Calculated properties

Q: What does HSEsol give for rhombohedral Cu1 Sr2 Zn1 (R3m, no. 160)?
A: The computed energy gap is 0.00 eV.

Q: What does DFT (LDA) give for Cs3Au3P2 (R-3m) (+0.75% uniaxial strain along [11-20])?
A: The computed energy gap is 1.06 eV.

Task: estimate the r2SCAN+rVV10 result for trigonal C1 Si5 (P3m1, no. 156) (biaxial ε∥ = -1.6%, (0001) plane).
Answer: computed energy gap 0.00 eV

Q: What does vdW-DF-C09 give for rhombohedral lead titanate (R3c, no. 161)?
A: The computed energy gap is 2.00 eV.

Task: estimate the DFT-HSE06 result for A15 Cr3Pt (external pressure of 1.5 GPa).
Answer: computed energy gap 0.00 eV

Task: estimate the DFT-HSE06 result for W2Nb (Cmcm).
Answer: computed energy gap 0.00 eV

Q: What does DD-r2SCANH give for monoclinic Rb2 Sc1 Se4 Y1 (P2/m, no. 10) (uniaxial ε_[001] = +2.4%, ε⊥ = 0)?
A: The computed energy gap is 3.12 eV.

Q: What does DFT-HSE06 give for monoclinic Cd1 Cl3 (C2, no. 5)?
A: The computed energy gap is 4.32 eV.

Q: What does revM11 give for rhombohedral Al1 As1 B1 N1 (R3m, no. 160) (biaxial ε∥ = -2%, (11-20) plane)?
A: The computed energy gap is 5.42 eV.

Task: estimate the SCAN+rVV10 result for ZnCo3Al2 (P4/mmm) (on the lattice of MgCo3Al2).
Answer: computed energy gap 0.00 eV

Task: estimate the r2SCAN+rVV10 result for LiFeSn2O6 (R3) (remark: not the ground state).
Answer: computed energy gap 1.82 eV

Task: estimate the rVV10 result for monoclinic Ag1 Al1 S1 Se1 (Pm, no. 6) (remark: doubtful: the gap is so narrow that the bands may be crossed or inverted).
Answer: computed energy gap 0.12 eV